Calculated properties

[ωB97M-V/SMD//B3LYP-D4] the aqueous cleavage of the Ge-O bond of Ge(OH)3-OGe(OH)3 (a cluster model of GeO2) by H3PO4, no further explicit waters, etchant at 1 mol/L, associative path (remark: this method missed its lab check): electronic energy of the reactant complex relative to the separated reactants = -73.3 kJ/mol, electronic energy of the first transition state relative to the separated reactants (Ge-O forms and H transfer) = -26.6 kJ/mol, electronic energy of the intermediate relative to the separated reactants (adduct) = -41.9 kJ/mol, electronic energy of the second transition state relative to the separated reactants (Ge-O breaks) = -40.9 kJ/mol, electronic energy of the product complex relative to the separated reactants = -61.1 kJ/mol
[RPBE on r2SCAN geometries] V2N (space group P-31m), Fe diffusion by exchange with a vacancy, on the V sublattice, in a pair with one V vacancy (remark: not checked against measurements; activation energies built on it missed their lab check): migration barrier (within the (001) plane) = 2.40 eV, upper bound on the migration barrier (in all three dimensions) = 2.63 eV, top of the highest hop in which the guest moves (above the lowest guest-vacancy pair) = 1.78 eV
[r2SCAN ΔSCF on r2SCAN+rVV10 geometries] clean C54 TiSi2(001) surface, surface Ti atom (bonded to 7 Si, and to F of the adsorbate; 0.1 Å above the adsorbate-free surface's top heavy atom) beside reacted SF4 (split into S (on Si and Ti), 3 × F (on Ti) and F (on Si and Ti)), at a coverage of 0.64/nm² (remark: its lab check passed, but had no case like this; the thin slab distorts; the surface is metastable, as it has a lower form; other products may be lower): core-level Ti 2p3/2 binding-energy shift (relative to the substrate's own line) = 1.15 eV, initial-state part of the Ti 2p3/2 shift (relative to the substrate's own line) = 1.36 eV, final-state (screening) part of the Ti 2p3/2 shift (relative to the substrate's own line) = -0.21 eV
[r2SCAN+rVV10] (0001) face of beta-Si3N4 carrying 6.0 NH2 sites and 6.0 NH sites per nm², band of the N-H stretch of hydrogen-bonded NH2 bonded to Si (one mode per cell) at the reacting site after the step N-HfCl2(NH2)* + NH3 → N-HfCl(NH2)2* + HCl (earlier: HfCl4 binds at N-H and loses Cl as HCl, then NH3 replaces the grafted group's Cl with NH2, releasing HCl), 1.5 nm² per periodic cell (remark: such values missed their lab check in r2SCAN+rVV10; the product may have lower forms): harmonic wavenumber = 3282 cm-1, harmonic wavenumber with D in place of H = 2391 cm-1
[r2SCAN+rVV10] CaF2(111), ligand transfer F* + HCl → Cl* + HF, which hands Cl to a top Ca atom (originally bonded to 7 F), 1.52 nm² cell (remark: not checked against measurements): energy of the most strongly bound state found (relative to the separated reactants) = -0.92 eV, reaction energy (from the most strongly bound state found to the separated products) = 0.74 eV
[HSE06 hybrid DFT] nitrided SiO2 on the (0001) and (000-1) faces of 4H-SiC, Si atom (bonded to 2 O at 1.56 to 1.57 Å and 1 C at 1.80 Å; 2.2 Å from the defect's centre; 0.9 Å into the amorphous SiO2 from the interface at the C face (000-1) of 4H-SiC) at an O vacancy (charge +2; 1.5 Å into the amorphous SiO2 from the interface at the C face (000-1) of 4H-SiC) in a stack (remark: one small model of the interface): intrinsic-atomic-orbital (IAO) charge of Si (ground state) = 1.62 e
[rev-vdW-DF2//r2SCAN+rVV10] alpha-PdCl2(110), reaction Pd* + Cl* + HBr(g) → PdBr* + HCl(g) at a top Pd atom (originally bonded to 4 Cl), 1.55 nm² slab cell (remark: not checked against measurements): reaction energy of the ligand's uptake = -0.26 eV
[r2SCAN+rVV10//rev-vdW-DF2] dissociative loss of Br from Al(N(CH3)2)2Br* to Al(N(CH3)2)2* + Br* on Al-terminated ZrAl3(110) of D0₂₃ type (remark: this method puts whole depositions too far uphill): reaction energy (each species adsorbed separately) = 0.06 eV
[r2SCAN meta-GGA] polar o-Hf0.5Zr0.5O2 with 3.12% of the cations replaced by Be and 1.56% of the O sites left vacant as compensation, (001)-oriented film at 0% biaxial strain, single Zr16Hf15BeO63 special quasirandom structure, lowest unconstrained polarization-switching path found for 32 formula units (remark: not checked against measurements): switching barrier = 28.5 meV per formula unit
[r2SCAN+rVV10] an adatom of Ni on free-standing monolayer WS2 (2H) under 2% biaxial compression (remark: not checked against measurements): binding energy of the free neutral atom to the sheet (positive if bound) = 2.92 eV
[r2SCAN+rVV10 + harmonic transition-state theory on rescaled rev-vdW-DF2 geometries and vibrations] inward transport of boron atoms at the (110)-oriented copper surface, 1.8 boron atoms nm⁻², surface to subsurface (depth ≤ 2.15 Å), most stable site in each region (remark: not checked against measurements; the saddle leads to a state with a displaced host atom): log10 of the rate constant in s⁻¹ (200 °C) = 9.8, log10 of the rate constant in s⁻¹ (300 °C) = 10.4, log10 of the rate constant in s⁻¹ (400 °C) = 10.8
[PBEsol on rescaled r2SCAN geometries] Nb3Al (space group Pm-3n), unsupported (100) film with a thickness of 1.76 nm, made, 13-layer slab, Al/Nb-terminated on both sides, transport along the lower-conductivity in-plane <100> direction at 300 K (remark: not checked against measurements; functionals differ widely on its moments): ballistic conductance per width = 9.74 G₀/nm, ballistic conductance per cross-sectional area = 0.433 ×10¹⁵ S/m², ratio to the bulk's ballistic conductance per area = 0.448, ratio to the bulk's conductivity (at the same constant relaxation time) = 0.280
[LC-ωPBE-D3(BJ)/SMD//B3LYP-D4] OH⁻-driven scission of the Ge–O bond of Ge(GeH3)2(OH)–OGeH3, a cluster model of native germanium oxide, in aqueous solution, associative attack at 1 molar etchant, with 3 more water molecules included explicitly (remark: this method missed its lab check): Gibbs energy of the reactant complex relative to the separated reactants (25 °C) = 16.8 kJ/mol, Gibbs energy of the first transition state relative to the separated reactants (Ge-O forms and H transfer, 25 °C) = 44.9 kJ/mol, Gibbs energy of the intermediate relative to the separated reactants (adduct, 25 °C) = 31.3 kJ/mol, Gibbs energy of the second transition state relative to the separated reactants (Ge-O breaks, 25 °C) = 36.4 kJ/mol, Gibbs energy of the product complex relative to the separated reactants (25 °C) = 18.0 kJ/mol
[binary-encounter-Bethe (BEB) theory on G0W0 levels//ωB97X-D3(BJ)] gaseous Cr(C6H6)(CO)3, name: (benzene)tricarbonylchromium (remark: not checked against measurements): total electron-impact ionization cross section at 50 eV = 25.3 Å², total electron-impact ionization cross section at 70 eV = 27.4 Å², total electron-impact ionization cross section at 100 eV = 27.3 Å², total electron-impact ionization cross section at 200 eV = 22.7 Å², total electron-impact ionization cross section at 500 eV = 13.8 Å², total electron-impact ionization cross section at 1000 eV = 8.52 Å²
[HSE06 on r2SCAN+rVV10 geometries] t-phase HfO2 (P42/nmc) with 6.25% In (cation-site basis) and 1.56% compensating O vacancies (O-site basis), in-plane cell vectors of the polar phase's (111) plane scaled by -2% biaxial strain, own orientation of lowest energy, one special quasi-random Hf30In2O63 cell (remark: the same calculation in r2SCAN+rVV10 missed its lab check; the tetragonal cell is distorted, and is tetragonal only on average): energy relative to the polar Pca21 film = -8.0 meV per formula unit
[CCSD(T)//ωB97X-D3(BJ)] bimolecular gas-phase exchange TaH3(CH3O)2 + AlH3 → TaH4(CH3O) + AlH2(CH3O) (remark: not checked against measurements): reaction enthalpy at 298 K = 79.0 kJ/mol
[PBE0-D3(BJ)/SMD//B3LYP-D4 with no outer waters] the aqueous equilibrium [Sr(H2O)9]²⁺ + C4H4O6²⁻ ⇌ [Sr(C4H4O6)(H2O)6] + 3 H2O, ligand, in any protonation state: L-tartrate (remark: the same calculation in ωB97M-V/SMD missed its lab check; the method's mean absolute error on like measurements is 10.0 log units): log10 of the binding constant at 25 °C = 5.5
[optB88-vdW//rev-vdW-DF2] Al(CH3)2 adsorbed on Al-terminated θ-CuAl2(001) precovered with 6.8 I per nm², 1.46 nm² cell (remark: the same calculation in rev-vdW-DF2 missed its lab check on clean surfaces): formation energy (against Al(s), CH4(g) and H2(g)) = 0.22 eV
[r2SCAN on r2SCAN+rVV10 geometries] hydroxyl-terminated monoclinic HfO2 (-111) (terminal OH: 2.3 nm⁻², bridging OH: 2.3 nm⁻², H2O: 2.3 nm⁻²), C atom (bonded to 3 H and N; one of 4 alike) of intact adsorbed Hf(NEtMe)4, at a coverage of 0.76/nm² (remark: at best metastable, as a reacted form is lower; a bond of the surface opens): Bader charge of C (ground state) = 0.38 e, Bader charge of C (with the core hole, counting its charge) = -0.77 e, adsorbate's gain of Bader electrons with the core hole (which overstates the charge transfer) = 0.09, range of the initial-state C 1s shifts over the like atoms (highest less lowest) = 0.44 eV
[B2GP-PLYP-D3(BJ)//ωB97X-D3(BJ)] gas-phase dissociative ionization e⁻ + NbCl4(OSiMe3) → NbCl3(OSiMe3) + Cl⁺ + 2 e⁻ (remark: not checked against measurements): thermochemical threshold energy at 0 K = 16.20 eV
[r2SCAN on r2SCAN+rVV10 geometries] Ru(0001), with a full layer of H in fcc hollows, C atom (in a molecule with no bond to the surface; bonded to H, O and 2 C) of intact adsorbed AlMe2(OiPr), coverage 0.99 per nm² (remark: at best metastable, as a reacted form is lower): Bader charge of C (ground state) = 0.62 e, Bader charge of C (with the core hole, counting its charge) = -0.51 e, adsorbate's gain of Bader electrons with the core hole (which overstates the charge transfer) = 0.28
[DD-r2SCAN] AlN, Sc atom occupying an Al lattice site neighboring the Al vacancy, spin-polarized, total moment 2 μB at charge state +1 and 3 μB at charge state 0, not the lowest-energy structure but a metastable one at charge state 0 (remark: the spin is unsure; may be a broken-symmetry spin state; the pair isn't bound at some charges): mass-weighted displacement ΔQ between the charge states (+1/0) = 1.50 amu^½ Å, largest displacement of an atom between the charge states (+1/0) = 0.17 Å
[r2SCAN ΔSCF] In-Ga-Zn oxide (amorphous, 1:2:1 metal atomic ratio), nearest metal to an H on metal at an O vacancy holding one H (charge -1; with two electrons trapped on metals) (remark: not checked against measurements; a learned potential made the glass; without the cell's charged background, about 0.2 eV higher per unit of positive charge; some sites may ionize in a larger cell; some sites include a lasting rearrangement of the glass; most sites are probably less stable than at charge +1): core-level Zn 2p binding-energy shift (relative to its element's mean in the defect-free film, mean over 9 sites where that is Zn) = 0.11 eV, core-level Zn 2p binding-energy shift (relative to its element's mean in the defect-free film, lowest of 9 sites where that is Zn) = -0.44 eV, core-level Zn 2p binding-energy shift (relative to its element's mean in the defect-free film, highest of 9 sites where that is Zn) = 0.38 eV, core-level Zn 2p binding-energy shift (relative to its element's mean in the defect-free film, mean over the 5 sites where it's bonded to 3 O and 1 H) = 0.18 eV, core-level Zn 2p binding-energy shift (relative to its element's mean in the defect-free film, mean over the 4 sites where it's bonded to 4 O and 1 H) = 0.03 eV
[r2SCAN meta-GGA] Ga vacancy near the SiO2/Al0.25Ga0.75N interface, polar faces, 3.9 Å into the Al0.25Ga0.75N from interface 2, the N face, (000-1), of Al0.25Ga0.75N against SiO2, at a site bonded to 4 N, Fermi level at the VBM of Al0.25Ga0.75N, against α-Ga (remark: one site in one model; not converged with the cell's size; an unsure charge correction; not checked against measurements): formation energy (charge -2) = 9.74 eV, formation energy (charge -3) = 11.42 eV